SnCdSCl2 (Cmcm, #63) / LDA / minimum optical phonon frequency ω_min at the Γ point (imaginary modes negative): 46.40 cm^-1
Y-Pt-Bi compound Y2Pt2Bi (P4/mbm, #127) / PBEsol / minimum optical phonon frequency ω_min at the Γ point (imaginary modes negative): 52.73 cm^-1
ZrPd2Cu (I4/mmm) / PBEsol / minimum optical phonon frequency ω_min at the Γ point (imaginary modes negative): 140.5 cm^-1
Ru-Fe-Ga compound Ru4FeGa5 (P4/mmm, #123) / PBEsol / minimum optical phonon frequency ω_min at the Γ point (imaginary modes negative): 70.55 cm^-1
Ru-Ni-Cu-Al compound Ru2NiCuAl4 (I4mm, #107) / SevenNet-0 (machine-learned potential) / minimum optical phonon frequency ω_min at the Γ point (imaginary modes negative): 97.66 cm^-1
Y3RuAu2 (P4/mmm) / PET-OMat-S (machine-learned potential) / minimum optical phonon frequency ω_min at the Γ point (imaginary modes negative): 47.51 cm^-1
AgBSe2 (I-42d) / PET-MAD-S 1.6+D3(BJ) (machine-learned potential) / minimum optical phonon frequency ω_min at the Γ point (imaginary modes negative): 23.56 cm^-1
Ti-Ru-Pt-Al compound TiRu2Pt2Al3 (P4mm, #99) / PBEsol / minimum optical phonon frequency ω_min at the Γ point (imaginary modes negative): 72.44 cm^-1
V-W-Pd compound VWPd4 (P4/mmm, #123) / PBEsol / minimum optical phonon frequency ω_min at the Γ point (imaginary modes negative): 69.69 cm^-1
Co4NiAl5 (P4/mmm) / MEAM (force field) / minimum optical phonon frequency ω_min at the Γ point (imaginary modes negative): 95.01 cm^-1
hafnium titanium carbide Hf2TiC2 (C2/m, #12) / PET-OMat-S (machine-learned potential) / minimum optical phonon frequency ω_min at the Γ point (imaginary modes negative): 125.4 cm^-1
La4AsTe3 (R-3m, #166) / PBEsol / minimum optical phonon frequency ω_min at the Γ point (imaginary modes negative): 57.87 cm^-1
Mg-Hf-Ag compound Mg4HfAg5 (P4/mmm, #123) / PBEsol / minimum optical phonon frequency ω_min at the Γ point (imaginary modes negative): 46.37 cm^-1
gallium tantalum oxide GaTaO4 (C2/m, #12) / MACE-MPA-0 (machine-learned potential) / minimum optical phonon frequency ω_min at the Γ point (imaginary modes negative): 94.23 cm^-1
gold gallium telluride AuGaTe3 (P-1, #2) / PBEsol / minimum optical phonon frequency ω_min at the Γ point (imaginary modes negative): 31.70 cm^-1
Mn2SnF6 (P-31m) / PBEsol / minimum optical phonon frequency ω_min at the Γ point (imaginary modes negative): 71.53 cm^-1
Y-Sc-Ga compound YScGa (Pnma, #62) / PBEsol / minimum optical phonon frequency ω_min at the Γ point (imaginary modes negative): 78.29 cm^-1
bismuth indium sulfide BiInS3 (Pnma, #62) / PET-MAD-S 1.6 (machine-learned potential) / minimum optical phonon frequency ω_min at the Γ point (imaginary modes negative): 25.30 cm^-1
Ni-Cu compound Ni3Cu4 (C2/m, #12) / MEAM (force field) / minimum optical phonon frequency ω_min at the Γ point (imaginary modes negative): 116.3 cm^-1
Nb-Rh compound Nb4Rh (R-3m, #166) / PBEsol / minimum optical phonon frequency ω_min at the Γ point (imaginary modes negative): 145.8 cm^-1
Pd-In-Sn compound Pd8InSn2 (Immm, #71) / PBEsol / minimum optical phonon frequency ω_min at the Γ point (imaginary modes negative): 57.50 cm^-1
potassium sodium copper telluride KNaCu2Te2 (P-3m1, #164) / PBEsol / minimum optical phonon frequency ω_min at the Γ point (imaginary modes negative): 40.85 cm^-1
Zn2SiO4 (I-42m, #121) / MACE-MPA-0 (machine-learned potential) / minimum optical phonon frequency ω_min at the Γ point (imaginary modes negative): 132.6 cm^-1
Y-Ir-Zn compound Y8IrZn2 (C2/m, #12) / PET-OMat-S (machine-learned potential) / minimum optical phonon frequency ω_min at the Γ point (imaginary modes negative): 24.27 cm^-1
Y-Sc-Au compound Y2ScAu2 (P4/mbm, #127) / PET-OMAD-S (machine-learned potential) / minimum optical phonon frequency ω_min at the Γ point (imaginary modes negative): 45.52 cm^-1
tantalum selenide Ta7Se12 (C2/m, #12) / rVV10 / minimum optical phonon frequency ω_min at the Γ point (imaginary modes negative): 37.77 cm^-1
rhodium platinum germanide RhPt2Ge4 (C2/m, #12) / SevenNet-0 (machine-learned potential) / minimum optical phonon frequency ω_min at the Γ point (imaginary modes negative): 55.44 cm^-1
V-W-Rh compound V2WRh (P4/mmm, #123) / SevenNet-0 (machine-learned potential) / minimum optical phonon frequency ω_min at the Γ point (imaginary modes negative): 78.55 cm^-1
Co-Pt-Ni compound CoPt3Ni3 (R3m, #160) / EAM (force field) / minimum optical phonon frequency ω_min at the Γ point (imaginary modes negative): 36.13 cm^-1
Ti-Mn-Ru-Al compound TiMnRuAl (F-43m, #216) / PBEsol / minimum optical phonon frequency ω_min at the Γ point (imaginary modes negative): 217.1 cm^-1
Mg-Sc-Pd-Sn compound MgSc2Pd4Sn (R-3m, #166) / PET-MAD-S 1.6 (machine-learned potential) / minimum optical phonon frequency ω_min at the Γ point (imaginary modes negative): 56.70 cm^-1
Cr-Fe compound Cr2Fe (Fmmm, #69) / MEAM (force field) / minimum optical phonon frequency ω_min at the Γ point (imaginary modes negative): 112.3 cm^-1